Calculations on O-site P (P_O) in monoclinic hafnium oxide (oxygen site having 3 hafnium neighbours, mean distance 2.08 Å, excess of spin-up over spin-down worth 0 μB at charge +1 and 1 μB at charge 0) with HISS + one-dimensional multiphonon theory with HSE06 coupling (remark: it has rearranged away from the named sites; a lower electronic state was found; one charge is never the lowest (negative U); the carrier changes its orbital on the way; from an extrapolated curve; near or past the s-wave limit, so it only shows fast capture; such values missed their lab check badly, and real capture can be far faster) yield a direct nonradiative multiphonon electron capture cross section at T = 300 K, initial charge state +1 of 1.7e-13 cm².
Calculations on interstitial Ni (Ni_i) in gallium nitride (μ_tot(q = +1) = 1 μB, μ_tot(q = 0) = 0 μB) with DD-r²SCAN + one-dimensional multiphonon theory with HSE06 coupling (remark: from an extrapolated curve; other routes probably dominate; such values missed their lab check badly, and real capture can be far faster) yield a direct nonradiative multiphonon electron capture cross section at T = 300 K, initial charge state +1 of 2.6e-15 cm².